Computed values

| crystal | symmetry | case | method | remark | result |
|---|---|---|---|---|---|
| TaMo3S7Te | P3m1 | neutral Mo interstitial, 36-atom cell | rev-vdW-DF2 | - | density of states within about 0.4 eV of the Fermi energy 0.278 states/eV per atom |
| CuRh9Mn2 | P4/mmm, no. 123 | neutral Mn-on-Cu antisite (Mn_Cu), 48-atom host supercell | DFT (PBEsol) | doubtful | net spin magnetic moment per cell 17.57 Bohr magnetons |